Relaxed structures from a DFT study of Al on Ga's site at the As core of the 90° Shockley partial in GaAs (F-43m)

They can include metastable forms and reference structures, such as a clean host or a free molecule. Learned potentials proposed many of the starting structures, and made any amorphous part.

The defect in the dipole's cell (AlAs288Ga287, charge -2), relaxed in r2SCAN:
576
Lattice="19.6274 -19.6999 0.0151 21.968 19.6999 -0.0305 0 0 16.0337" pbc="T T T"
As 20.432 -16.831 0.025
Ga 22.72 -16.004 0.02
As 15.679 -13.539 0.023
As 22.619 -13.548 0.013
Ga 17.996 -12.716 0.022
As 10.983 -10.259 0.027
As 17.968 -10.253 0.014
Ga 13.315 -9.419 0.005
Ga 20.286 -9.437 0.009
As 20.32 -6.978 0.007
Ga 29.457 -6.265 0.013
Ga 22.636 -6.154 0.001
Ga 8.598 -6.119 0.022
Ga 15.702 -6.139 0.004
As 29.503 -3.853 0.002
As 8.506 -3.661 0.024
As 15.831 -3.683 -0.003
As 22.756 -3.697 -0.002
As 36.19 -3.733 0.039
Ga 3.812 -2.869 0.023
Ga 18.19 -2.867 0
As 18.532 -0.422 -0.001
As 38.159 -0.427 0.009
Ga 1.117 0.41 0.036
As 35.435 2.824 0.025
As 21.149 2.871 -0.006
As 14.365 3.003 -0.009
Ga 23.487 3.699 -0.009
Ga 37.741 3.695 0.007
Ga 16.647 3.757 -0.002
As 30.614 6.074 0.019
As 16.714 6.193 0.002
As 23.591 6.157 -0.004
Ga 32.946 6.946 0.011
Ga 19.008 7 -0.005
Ga 25.925 6.966 -0.001
As 19.023 9.447 0.001
As 25.953 9.43 -0.001
Ga 14.426 10.231 0.018
Ga 21.322 10.269 -0.006
Ga 28.28 10.252 0.01
As 21.28 12.722 -0.005
As 28.25 12.719 -0.002
Ga 16.663 13.523 0.009
Ga 23.583 13.542 -0.007
As 23.476 15.997 -0.011
Ga 18.824 16.819 0.001
Ga 31.762 -2.979 0.107
As 31.358 -0.616 0.056
As 3.459 -0.418 0.088
Ga 35.798 0.349 0.107
Ga 7.915 0.397 0.064
Ga 30.611 3.569 0.053
As 14.39 12.669 0.052
Ga 13.89 0.622 0.271
Ga 11.648 0.612 1.306
Ga 12.179 -6.051 1.948
As 12.242 -3.568 1.856
Ga 24.306 0.418 1.94
As 10.975 2.934 1.898
Ga 8.708 7.014 1.946
As 16.982 -16.824 2.031
Ga 19.279 -15.993 2.029
As 19.171 -13.537 2.022
As 26.05 -13.507 1.991
Ga 14.471 -12.748 2.028
Ga 21.474 -12.72 2.016
As 14.469 -10.263 2.016
As 21.436 -10.264 2.011
As 28.311 -10.256 1.985
Ga 30.623 -9.498 1.999
Ga 9.82 -9.395 2.033
Ga 16.801 -9.434 2.02
Ga 23.737 -9.438 2.008
As 30.61 -7.078 1.998
As 16.839 -6.965 2.023
As 23.759 -6.988 2.006
As 9.83 -6.9 2.022
Ga 19.175 -6.152 2.014
Ga 26.063 -6.179 1.996
As 5.029 -3.672 2.035
As 19.302 -3.692 2.018
As 26.15 -3.729 1.991
Ga 21.64 -2.859 2.001
Ga 28.452 -2.93 1.982
Ga 14.684 -2.808 1.981
Ga 35.089 -2.809 2.042
As 28.765 -0.485 1.973
As 21.952 -0.41 1.993
As 34.532 -0.442 2.028
Ga 17.5 0.414 2.03
Ga 39.289 0.417 1.996
As 4.242 2.869 2.009
As 17.721 2.872 2.002
As 24.645 2.866 1.987
Al 34.169 3.552 2.032
Ga 20.026 3.701 2.001
Ga 27.03 3.652 1.988
Ga 6.496 3.752 1.966
Ga 13.217 3.824 1.968
As 27.097 6.127 1.997
As 34.111 6.061 2.008
As 13.275 6.243 1.998
As 20.132 6.158 1.999
Ga 29.452 6.922 2.028
Ga 15.577 6.998 2.005
Ga 22.443 6.986 1.999
As 15.58 9.433 2.015
As 22.475 9.445 2
As 29.47 9.418 2.012
Ga 17.869 10.259 2.004
Ga 24.792 10.268 2.001
As 17.826 12.704 2.004
As 24.763 12.73 2
Ga 20.112 13.534 2
Ga 27.082 13.566 2.005
As 20.003 15.982 1.993
Ga 22.283 16.815 1.991
As 21.979 19.272 1.997
Ga 32.873 -6.2 2.072
As 32.851 -3.764 2.132
Ga 7.348 -2.793 2.071
As 15.211 -0.398 2.06
Ga 4.657 0.421 2.076
As 31.751 2.729 2.097
As 7.04 -0.339 2.209
Ga 31.178 0.301 2.268
As 11.758 -0.36 3.635
Ga 11.193 -2.749 3.917
Ga 27.625 0.379 3.902
Ga 35.866 0.372 3.856
Ga 9.863 3.804 3.928
As 9.852 6.235 3.942
As 20.442 -16.826 4.033
Ga 22.732 -15.999 4.031
As 15.689 -13.539 4.026
As 22.622 -13.547 4.02
Ga 18.004 -12.716 4.024
Ga 24.912 -12.723 4.01
As 10.983 -10.267 4.032
As 17.974 -10.257 4.019
As 24.867 -10.277 4.008
Ga 27.163 -9.475 3.994
Ga 13.305 -9.391 4.011
Ga 20.291 -9.44 4.016
As 20.324 -6.983 4.013
As 27.159 -7.045 3.998
As 13.323 -6.9 3.988
Ga 29.469 -6.324 3.997
Ga 22.637 -6.154 4.008
Ga 15.679 -6.109 4.024
Ga 8.675 -6.004 4.032
As 29.462 -3.916 3.973
As 22.753 -3.7 4.004
As 36.231 -3.737 4.01
As 15.775 -3.642 4.033
As 8.702 -3.495 4.037
Ga 3.787 -2.88 4.028
Ga 25.07 -2.88 3.992
Ga 18.157 -2.848 4.019
As 3.455 -0.423 4.029
As 25.322 -0.428 3.985
As 38.212 -0.423 4.005
Ga 1.136 0.417 4.014
Ga 14.056 0.398 4.048
Ga 20.857 0.423 4.026
As 28.158 2.807 4.016
As 35.454 2.833 4.015
As 14.29 2.872 3.956
As 21.158 2.874 4.002
As 7.579 2.998 3.995
Ga 16.585 3.689 3.999
Ga 23.495 3.701 3.991
Ga 37.756 3.7 4.001
As 16.685 6.145 4.005
As 23.602 6.164 3.998
Ga 32.947 6.935 4.01
Ga 12.143 7.023 4.001
Ga 18.985 6.97 4.002
Ga 25.936 6.982 3.995
As 12.135 9.447 4.005
As 19.011 9.422 4.002
As 25.974 9.454 4
Ga 14.435 10.234 4.017
Ga 21.311 10.254 4.004
Ga 28.308 10.294 4.006
As 14.41 12.665 4.032
As 21.272 12.708 4.003
As 28.31 12.781 4.002
Ga 16.682 13.521 4.01
Ga 23.573 13.532 4.002
As 23.459 15.985 3.998
Ga 18.859 16.822 4.003
As 18.512 -0.404 4.078
Ga 30.596 3.56 4.089
As 30.608 6.066 4.056
Ga 31.679 -3.031 4.166
Ga 8.077 0.609 4.296
As 31.204 -0.634 4.674
Ga 10.314 0.601 5.332
As 28.897 -0.615 5.735
As 34.873 -0.453 5.924
As 10.947 2.925 5.909
As 16.977 -16.822 6.041
Ga 19.28 -15.995 6.039
As 19.17 -13.538 6.032
As 26.049 -13.504 6.028
Ga 14.511 -12.706 6.026
Ga 21.475 -12.721 6.027
As 21.436 -10.264 6.022
As 28.314 -10.257 5.998
As 14.486 -10.235 6.013
Ga 30.616 -9.473 6.023
Ga 9.82 -9.397 6.033
Ga 16.816 -9.424 6.021
Ga 23.738 -9.439 6.011
As 16.852 -6.964 6.014
As 23.76 -6.989 6.011
As 30.611 -7.047 6.024
As 9.829 -6.903 6.034
Ga 19.185 -6.151 6.016
Ga 26.068 -6.194 6.004
Ga 12.175 -6.053 6.012
As 5.003 -3.702 6.024
As 19.311 -3.696 6.011
As 26.142 -3.749 6.001
As 12.228 -3.564 6.01
Ga 28.45 -3.014 5.961
Ga 21.647 -2.864 6.009
Ga 35.098 -2.916 6.008
Ga 7.308 -2.813 6.021
As 21.968 -0.416 6.02
Ga 24.284 0.436 6
Ga 39.327 0.425 5.994
As 4.238 2.876 6.024
As 17.699 2.869 6.01
As 24.626 2.881 6.004
Ga 13.237 3.717 5.97
Ga 20.018 3.691 6.003
Ga 26.992 3.691 5.986
Ga 34.267 3.675 6.029
Ga 6.502 3.755 6.025
As 34.162 6.145 6.016
As 13.263 6.166 5.988
As 20.126 6.152 6.007
As 27.084 6.155 6.007
Ga 8.714 7.006 5.963
Ga 15.558 6.974 6.007
Ga 22.441 6.976 6.002
Ga 29.434 6.957 6.029
As 15.573 9.417 6.017
As 22.472 9.435 6.007
As 29.462 9.44 6.017
Ga 17.869 10.237 6.006
Ga 24.788 10.254 6.005
As 17.835 12.682 6.002
As 24.754 12.713 6.004
Ga 20.119 13.53 6.01
Ga 27.069 13.543 6.001
As 20.018 15.982 6.006
Ga 22.297 16.822 6.009
As 22.033 19.285 6.013
Ga 32.907 -6.268 6.064
As 32.879 -3.84 6.111
Ga 14.639 -2.779 6.06
As 6.758 -0.402 6.101
Ga 4.478 0.412 6.068
Ga 17.321 0.424 6.075
As 31.934 2.804 6.116
As 14.929 -0.329 6.2
Ga 32.615 0.414 6.37
As 10.203 -0.387 7.641
Ga 10.815 -2.775 7.918
As 25.496 -0.419 7.928
Ga 27.895 0.408 7.861
Ga 35.939 0.374 7.927
Ga 9.877 3.772 7.928
As 20.442 -16.826 8.047
Ga 22.729 -15.996 8.04
As 15.684 -13.533 8.037
As 22.63 -13.538 8.031
Ga 18.003 -12.712 8.037
Ga 24.911 -12.677 8.02
As 10.983 -10.255 8.042
As 17.972 -10.249 8.031
As 24.883 -10.234 8.017
Ga 13.315 -9.417 8.02
Ga 20.291 -9.433 8.026
Ga 27.187 -9.432 8.002
As 20.325 -6.974 8.024
As 27.206 -6.987 8.01
As 13.354 -6.942 7.995
Ga 29.513 -6.196 8.022
Ga 8.597 -6.117 8.039
Ga 15.702 -6.138 8.021
Ga 22.644 -6.15 8.017
As 36.232 -3.785 8.004
As 8.505 -3.66 8.041
As 15.83 -3.682 8.015
As 22.766 -3.691 8.013
As 29.57 -3.743 8.009
Ga 3.817 -2.871 8.046
Ga 18.189 -2.865 8.019
Ga 25.09 -2.862 7.999
As 18.53 -0.42 8.021
As 38.248 -0.434 8.004
Ga 20.852 0.425 8.008
As 35.456 2.82 8.033
As 7.634 2.878 8.005
As 21.146 2.875 8.013
As 28.196 2.85 7.966
As 14.365 3.002 8.007
Ga 23.483 3.705 8.008
Ga 37.763 3.705 8.022
Ga 16.645 3.759 8.013
As 30.609 6.1 8.03
As 9.845 6.206 7.962
As 16.713 6.195 8.014
As 23.588 6.162 8.013
Ga 12.143 6.985 7.989
Ga 19.008 7 8.012
Ga 25.922 6.969 8.016
Ga 32.947 6.952 8.017
As 12.137 9.414 7.997
As 19.023 9.446 8.016
As 25.951 9.432 8.016
Ga 14.434 10.212 8.027
Ga 21.324 10.265 8.013
Ga 28.278 10.255 8.023
As 21.283 12.718 8.015
As 28.249 12.721 8.014
Ga 16.69 13.477 8.006
Ga 23.586 13.539 8.013
As 23.482 15.993 8.013
Ga 18.855 16.801 8.01
As 3.476 -0.418 8.119
Ga 1.144 0.416 8.075
Ga 7.913 0.397 8.082
Ga 30.608 3.609 8.061
As 14.408 12.646 8.057
Ga 31.887 -3.017 8.175
Ga 13.888 0.621 8.288
As 32.455 -0.629 8.656
Ga 11.646 0.611 9.323
As 34.708 -0.609 9.8
As 12.241 -3.567 9.873
As 28.772 -0.47 9.926
As 10.975 2.932 9.914
As 16.989 -16.819 10.049
Ga 19.29 -15.988 10.049
As 19.174 -13.534 10.039
As 26.05 -13.506 10.009
Ga 14.473 -12.749 10.042
Ga 21.478 -12.715 10.033
As 14.468 -10.263 10.032
As 21.442 -10.259 10.027
As 28.308 -10.257 10.003
Ga 30.617 -9.504 10.011
Ga 9.821 -9.391 10.049
Ga 16.801 -9.434 10.036
Ga 23.744 -9.43 10.024
As 30.605 -7.08 10.015
As 16.84 -6.964 10.039
As 23.771 -6.979 10.019
As 9.83 -6.898 10.038
Ga 19.177 -6.151 10.029
Ga 26.078 -6.168 10.011
Ga 12.179 -6.05 9.965
As 19.307 -3.69 10.033
As 26.171 -3.713 10.005
Ga 35.11 -3.026 10.025
Ga 21.647 -2.856 10.016
Ga 28.482 -2.927 10.012
Ga 14.684 -2.807 9.998
As 21.979 -0.408 10.003
Ga 17.498 0.417 10.049
Ga 24.345 0.422 9.956
Ga 39.284 0.425 10.025
As 4.245 2.87 10.03
As 17.72 2.876 10.019
As 24.648 2.87 10.001
Ga 34.158 3.561 10.026
Ga 20.025 3.705 10.02
Ga 27.03 3.653 10.01
Ga 6.497 3.753 9.985
Ga 13.217 3.822 9.985
As 27.098 6.129 10.012
As 34.105 6.069 10.017
As 13.275 6.239 10.014
As 20.13 6.162 10.019
Ga 29.446 6.938 10.044
Ga 8.707 7.013 9.962
Ga 15.579 6.992 10.021
Ga 22.443 6.986 10.02
As 15.583 9.425 10.032
As 22.474 9.445 10.021
As 29.467 9.428 10.026
Ga 17.872 10.251 10.024
Ga 24.792 10.267 10.021
As 17.828 12.697 10.028
As 24.763 12.728 10.022
Ga 20.115 13.526 10.02
Ga 27.082 13.564 10.025
As 20.005 15.978 10.018
Ga 22.285 16.814 10.014
As 21.973 19.272 10.025
Ga 32.896 -6.309 10.104
As 5.03 -3.675 10.057
Ga 7.349 -2.794 10.091
As 15.21 -0.397 10.078
Ga 4.662 0.421 10.105
As 31.71 2.77 10.111
As 32.866 -3.889 10.195
As 7.044 -0.34 10.232
Ga 31.038 0.382 10.346
As 11.758 -0.36 11.653
Ga 11.193 -2.749 11.934
Ga 9.863 3.801 11.944
Ga 22.733 -15.998 12.05
As 15.677 -13.547 12.042
As 22.621 -13.546 12.038
Ga 17.998 -12.723 12.04
Ga 24.911 -12.722 12.028
As 10.985 -10.263 12.046
As 17.971 -10.261 12.035
As 24.867 -10.275 12.025
Ga 27.162 -9.473 12.013
Ga 13.306 -9.389 12.028
Ga 20.289 -9.442 12.031
As 20.326 -6.984 12.027
As 27.159 -7.04 12.017
As 13.324 -6.898 12.004
Ga 29.468 -6.317 12.018
Ga 22.64 -6.152 12.021
Ga 15.68 -6.108 12.041
As 29.47 -3.905 12.005
As 22.762 -3.698 12.016
As 15.778 -3.641 12.048
Ga 3.784 -2.88 12.048
Ga 25.08 -2.873 12.01
Ga 18.16 -2.846 12.033
As 25.369 -0.423 11.996
As 38.087 -0.429 11.965
Ga 1.12 0.414 12.044
Ga 20.871 0.421 12.036
Ga 27.7 0.365 11.952
Ga 35.699 0.402 11.974
As 28.166 2.811 12.033
As 14.29 2.873 11.974
As 21.162 2.873 12.018
As 35.416 2.852 12.023
As 7.58 2.996 12.013
Ga 16.585 3.69 12.018
Ga 23.501 3.697 12.013
Ga 37.751 3.69 12.012
As 16.684 6.146 12.026
As 9.851 6.231 11.958
As 23.604 6.161 12.016
Ga 32.947 6.94 12.029
Ga 12.141 7.018 12.015
Ga 18.983 6.973 12.024
Ga 25.94 6.976 12.017
As 12.131 9.441 12.018
As 19.008 9.427 12.029
As 25.976 9.45 12.019
Ga 14.44 10.201 12.044
Ga 21.309 10.255 12.026
Ga 28.308 10.292 12.027
As 21.268 12.71 12.028
As 28.311 12.779 12.021
Ga 16.68 13.5 12.039
Ga 23.571 13.531 12.023
As 23.456 15.985 12.021
Ga 18.842 16.818 12.016
As 20.442 -16.827 12.053
Ga 8.676 -6.005 12.05
As 36.221 -3.753 12.065
As 8.704 -3.497 12.056
As 3.444 -0.425 12.052
As 18.52 -0.403 12.09
Ga 14.056 0.399 12.065
Ga 30.586 3.607 12.119
As 30.602 6.096 12.072
As 14.417 12.625 12.079
Ga 31.696 -3.028 12.18
Ga 8.08 0.608 12.316
As 31.222 -0.628 12.578
Ga 10.317 0.602 13.351
As 28.913 -0.619 13.827
As 10.948 2.925 13.926
As 19.16 -13.545 14.049
As 26.046 -13.508 14.045
Ga 14.51 -12.705 14.047
Ga 21.467 -12.727 14.043
As 21.43 -10.27 14.038
As 28.307 -10.265 14.015
As 14.487 -10.235 14.029
Ga 30.61 -9.483 14.035
Ga 16.816 -9.425 14.038
Ga 23.731 -9.443 14.027
As 30.593 -7.062 14.043
As 16.853 -6.964 14.03
As 23.752 -6.993 14.027
Ga 19.186 -6.152 14.031
Ga 26.057 -6.193 14.022
Ga 12.176 -6.053 14.029
As 5.004 -3.704 14.041
As 19.314 -3.696 14.024
As 26.133 -3.747 14.02
As 12.23 -3.565 14.026
Ga 28.446 -3.022 14.009
Ga 21.651 -2.865 14.022
Ga 7.309 -2.814 14.038
As 34.803 -0.466 14.038
As 21.98 -0.418 14.028
Ga 24.303 0.425 14.017
Ga 39.213 0.411 14.011
As 4.238 2.873 14.041
As 17.7 2.869 14.027
As 24.633 2.873 14.023
Ga 13.238 3.719 13.988
Ga 20.02 3.689 14.02
Ga 27.003 3.676 14.02
Ga 6.501 3.753 14.041
As 27.089 6.145 14.028
As 13.262 6.167 14.006
As 20.128 6.15 14.024
As 34.16 6.153 14.034
Ga 8.711 7 13.978
Ga 15.558 6.971 14.031
Ga 22.443 6.974 14.02
As 22.472 9.433 14.025
As 29.463 9.439 14.039
Ga 17.863 10.247 14.034
Ga 24.79 10.252 14.023
As 17.822 12.696 14.045
As 24.754 12.711 14.022
Ga 20.106 13.539 14.029
Ga 27.07 13.541 14.019
As 19.996 15.995 14.029
Ga 22.279 16.827 14.024
As 21.958 19.284 14.014
As 16.956 -16.827 14.055
Ga 19.266 -16.004 14.053
Ga 9.822 -9.399 14.052
As 9.83 -6.905 14.051
Ga 32.886 -6.275 14.086
As 32.841 -3.854 14.139
Ga 35.053 -2.925 14.061
Ga 14.641 -2.779 14.076
As 6.758 -0.404 14.118
Ga 4.478 0.41 14.083
Ga 17.325 0.423 14.088
As 31.921 2.817 14.105
Ga 34.238 3.685 14.064
Ga 29.436 6.956 14.061
As 15.573 9.412 14.051
As 14.931 -0.328 14.216
Ga 32.548 0.417 14.313
As 10.205 -0.388 15.658
Ga 10.816 -2.775 15.934
Ga 27.883 0.367 15.916
Ga 9.877 3.774 15.945
Ga 24.899 -12.693 16.037
As 24.863 -10.255 16.034
Ga 27.164 -9.464 16.019
As 27.16 -7.032 16.027
As 13.355 -6.944 16.012
Ga 25.074 -2.861 16.022
As 25.466 -0.424 15.972
Ga 20.854 0.421 16.016
As 28.198 2.823 15.999
As 7.635 2.878 16.022
As 9.845 6.207 15.978
Ga 12.143 6.988 16.006
As 12.134 9.417 16.014
